LDA on r2SCAN geometries predicts that glide on (111) with slip vector 1/6[11-2] in cubic Si [Fd-3m] (slip between the narrowly spaced planes (glide set), biaxial in-plane strain of +2%) (remark: not checked against measurements) has a unstable stacking fault energy (relaxed only along the normal) of 1682 mJ/m² and a fault energy after the whole slip (relaxed only along the normal) of 62.8 mJ/m².
HSE06 ΔSCF on r2SCAN geometries gives a Zn atom (with a share of the trapped electrons; neighbours O at 2.00, 2.03 and 2.24 Å; nearest metal Zn at 2.64 Å; 1.71 Å from the defect) at an O vacancy (charge 0; the missing O was bonded to 1 In and 3 Zn; nearest metals Zn at 1.5 Å, Zn at 1.7 Å, Zn at 1.7 Å, Zn at 2.7 Å and In at 3.0 Å) in a-InZnO (In:Zn = 1:1) (remark: not checked against measurements; a learned potential made the glass; it may ionize in a larger cell; includes a lasting rearrangement of the glass) a core-level Zn 2p binding-energy shift (relative to its element's mean in the defect-free film) of -0.21 eV.
rev-vdW-DF2 predicts that interstitial N at the coincidence interface of Al3Sc(111) with two sheets of graphene (1 solute atom/0.87 nm², supercell matching 3:16 surface cells, rotation θ = 30°, ε(graphene) = 1.8%, 1.8%) (remark: the same calculation in r2SCAN missed its lab check; an idealized interface, with no sites tried inside the graphene) has a Rice-Wang change in the work of separation per solute atom (negative if embrittling) (solute on the Al3Sc fracture surface) of -0.01 eV.
LAK on r2SCAN geometries predicts that InAs:Te (F-43m, [Te] = 1.1×10²¹ cm⁻³, 6.25% of the As sublattice) (neutral dopants in a periodic supercell, lattice constants fixed at the undoped r2SCAN+rVV10 values, without SOC) (remark: the same calculation in HSE06 missed its lab check) has a computed change in the band gap (undoped host with as many electrons in jellium) of -0.014 eV.
rev-vdW-DF2 gives the reaction of gaseous TiI4 with 4/3 SiH3N(CH3)2(g) to give solid TiSi, 1/3 SiI4(g), 4/3 HN(CH3)2(g) and 8/3 HI(g) (remark: this method missed its lab check, putting depositions too far uphill) an electronic reaction energy of 2.20 eV, a reaction free energy with each gas at 1 bar (200 °C) of 1.07 eV, a reaction free energy with each gas at 1 bar (300 °C) of 0.84 eV and a reaction free energy with each gas at 1 bar (400 °C) of 0.62 eV.
TASK on r2SCAN+rVV10 geometries predicts that a shorted capacitor of polar (Pca21) Hf0.5Zr0.5O2 (001) between Mo(110) electrodes (8 cation planes thick, ordered alloy, bcc Mo strained to fit the film, abrupt single-domain model, polarization counted from cubic fluorite, with 1/2 H added for each outermost cation at its top interface, polarized away from the top interface) (remark: not checked against measurements) has a shift of the top interface's electron barrier from the stoichiometric interface's of -0.08 eV.
r2SCAN+rVV10 predicts that the reaction Si-H* + SiMe3(NMe2) → Si-SiMe3* + HNMe2 (SiMe3(NMe2) = (dimethylamino)trimethylsilane) on (0001) surface of β-Si3N4 bearing 6.0 Si-H bonds and 6.0 NH groups per square nanometer (A = 1.50 nm² per cell) has a Bader charge of the reacting H atom at the transition state of 0.45 e and a Bader charge of the reacting N atom at the transition state of -1.33 e.
DFT (PBEsol) predicts that monoclinic AlAu [P2_1/m] (r2SCAN-relaxed structure, b < a < c) has a product ρλ of resistivity and mean free path (constant mean free path, from the conductivity's mean over directions) of 13.2 ×10⁻¹⁶ Ω m².
a mean-field microkinetic model on rev-vdW-DF2 (worse than guessing on published processes) predicts that thermal ALD-Ru on Ru(0001) (precursor: Ru(C6H6)(TMM), reactant: O3) (doses: 10 Pa for 2 s then 100 Pa for 10 s, with 5 s purges, tmm: trimethylenemethane) (remark: this model missed its lab check; the model has no sink for the precursor's carbon, so any that stays limits growth; rests on which adsorbates are assumed to crowd each other; the precursor may go on decomposing, so the real window may end far lower; the film may be impure) has a lowest temperature of the ALD window (scanned from 50 to 400 °C) of 250 °C.
B2GP-PLYP-D3(BJ)//ωB97X-D3(BJ) predicts that the gas-phase dissociation TaCl4(OPh) → TaCl4 + OPh (remark: not checked against measurements; spin-contaminated) has a bond dissociation energy at 0 K of 3.68 eV.
r2SCAN+rVV10 predicts that an Au(111) substrate with a pseudomorphic Ru coating (2 atomic layers) has a work function of 4.67 eV, a shortest distance from the first layer to substrate Au of 2.82 Å, a Bader charge per atom of the first layer of 0.18 e, a magnitude of the top layer's Hirshfeld spin moment per atom of 0.00 μB and a top layer's d-band centre relative to the Fermi level of -1.57 eV.
r2SCAN+rVV10 predicts that a C atom (bonded to 3 H and Si; one of 3 alike) of intact adsorbed SiMe3(NMe2) on clean C54-TiSi2(001) slab (adsorbed at an areal density of 0.64/nm²) (remark: the thin slab distorts; the surface is metastable, as it has a lower form; a bond of the surface opens) has a bond length C-H of 1.09 Å, a bond length C-Si of 1.88 Å and a height above the adsorbate-free surface's top heavy atom of 5.3 Å.
r2SCAN+rVV10 gives wurtzite Zn0.67Mg0.33O with 2.08% of the anions replaced by S (fully relaxed, single Zn32Mg16O47S SQS) (remark: this method missed its lab check) an optical permittivity perpendicular to c of 3.71 and an optical permittivity along c of 3.78.
transition-state theory on rev-vdW-DF2//r2SCAN+rVV10 gives the reaction [C2H5O]* + Ru(EtCp)2 → EtCp* + [C2H5O]Ru(EtCp) (Ru(EtCp)2 = bis(ethylcyclopentadienyl)ruthenium) at a full inhibitor layer of ethanol (bound by EtOH + OH* → C2H5O* + H2O; 4.7 per nm²) on amorphous Ta2O5 with 4.7 OH/nm² (10 Pa gas pressure, 1.27 nm² cell) (remark: not checked against measurements; from a constrained structure, not a true saddle; one patch of a glass that a learned potential made; the products lie above the transition state; the slab has a lower form; with estimated vibrations) a Arrhenius activation energy of the reaction from the adsorbed state (250 °C) of 2.90 eV, a log10 of the rate constant of the reaction from the adsorbed state in s⁻¹ (250 °C) of -15.9 and a log10 of the reaction probability per collision (250 °C) of -29.9.
PBE0-D3(BJ)/SMD//B3LYP-D4 with no outer waters predicts that the aqueous conversion of [RuO2F2(H2O)] (trigonal bipyramidal, triplet) to [RuOF2(OH)2(H2O)] (octahedral, singlet) (stoichiometry completed with H₂O(l)) (remark: not checked against measurements) has a standard Gibbs energy change at 25 °C of 32.7 kJ/mol.
B3LYP-D4/C-PCM with 12 explicit outer waters gives aqueous S²⁻ (singlet; ligand, in any protonation state: sulfide) a mean number of hydrogen bonds donated to the outer waters of 0.0 and a mean number of hydrogen bonds accepted from the outer waters of 6.